First-principles data

At the DFT (r2SCAN) level, orthorhombic Sc2W3O12 shows an electronic part of the relative permittivity (ε_el) of 3.01, a min ω_opt(Γ) of 28 1/cm and a highest optical phonon frequency for q → 0 including the nonanalytic term of 1031 1/cm.
At the isotropic Eliashberg theory in r2SCAN level, La6Ir2O (P21/c) shows a T_c obtained from the isotropic Eliashberg equations with the r²SCAN functional of 1.0 K.
According to r2SCAN+U, Nb1 O5 V1 (Cc) (remark: without LO-TO splitting) has a highest phonon wavenumber at q = 0 (without LO–TO splitting) of 1012 1/cm.
According to hybrid DFT (HSE06), GaAl3N4 (P3m1) has a magnetic moment per atom of 0.00 Bohr magnetons per atom.
At the DFT (r2SCAN) level, Ag1 Ba1 Li1 Si1 Te4 (I-4) shows a density ρ of 5.11 g/cm³, a ΔE vs. competing phases of 4 meV atom⁻¹ and a cohesive energy of the solid of 3.38 eV/atom.
According to DFT (r2SCAN), Ta3MnFe8Al4 (Pm-3m) has a mean atomic volume of 12.3 A^3/atom.
According to r2SCAN+rVV10, Pd2SiSe4 (I41/amd) has a magnetic moment per atom of 0.00 Bohr magnetons per atom.
At the r2SCANh, of the electrons alone, at long wavelengths level, O3 Pb1 Ti1 (R3m) shows a birefringence of 0.159 and a refractive index (RI) of 2.493. In experiments on O3 Pb1 Ti1 (P4mm), the refractive index is 2.668 (ceramic, at 633 nm).